Simulation summary

MACE-MPA-0 (machine-learned potential) gives Fe2Co2PdPtNi2 (R3m, #160) a V/N of 12.7 Å³ per atom.